Calculated properties

Task: estimate the rev-vdW-DF2 result for the reaction Ni(CH2CHCH2)(Cp)* → Ni(cyclo[CCHCHCHCH])(CH2CHCH2)* + H* on Al-terminated NiAl(100) (remark: this method missed its lab check).
Answer: activation barrier from the adsorbed reactant 1.26 eV and energy of the transition state relative to the gas-phase reactant -2.43 eV

Q: What does CCSD(T)//ωB97X-D3(BJ) give for the gas-phase dissociative ionization e⁻ + SeCl(OtBu) → Se(OtBu)⁺ + Cl + 2 e⁻ (remark: not checked against measurements)?
A: The thermochemical threshold energy at 0 K is 10.86 eV.